Computed values

r2SCAN meta-GGA run on Sr3V2O8 (R-3m), (01-15) surface finished: H adsorption energy at an anion site = 0.36 eV
r2SCAN meta-GGA run on MnFeAl4 (Cmmm) finished: maximum magnetic moment on an individual atom = 3.06 μ_B, saturation magnetic polarisation Js = 0.00 T, Fermi-level spin polarization magnitude = 0.00 %, energy of the lowest non-ferromagnetic order relative to the ferromagnetic state = -65 meV per magnetic atom
r2SCAN meta-GGA run on Ca3In2O6 (Pbam), (010) slab finished: surface formation energy = 1.12 J/m²
r2SCAN+rVV10 run on K3TeF7 (P4/mbm) finished: ρ = 3.35 g/cm^3, formation energy with respect to competing phases = 104 meV per atom, atomisation energy per atom = 3.69 eV per atom
r2SCAN+rVV10 run on K2CO3 (P21/c) finished: calculated energy band gap = 4.64 eV
r2SCAN+rVV10 run on ordered Hg0.5Cd0.5S (P-4m2) finished: compression modulus = 62 GPa
r2SCAN meta-GGA run on CaPt4Si2 (P42/mnm) finished: average volume per atom = 16.4 Å3/atom
HSE06 hybrid DFT run on Cs2Zr(BO3)2 (R-3m) finished: calculated energy band gap = 5.22 eV
r2SCAN meta-GGA run on Zr4AlC3 (P63/mmc), dilute Se solute finished: enthalpy of solution of Se substituting for C = -0.67 eV, solution energy of Se on the C site at saturation = 2.19 eV, relaxation volume of Se on the C site = 11.9 Å3
r2SCAN+rVV10 run on CrSn15Te16 (Im-3m) finished: compression modulus = 47 GPa
HSE06 hybrid DFT run on AgHgS (C2/m) finished: ΔHf = -0.17 eV per atom
DFT (PBEsol) run on orthorhombic palladium monogermanide, (011) slab finished: electron work function = 4.62 eV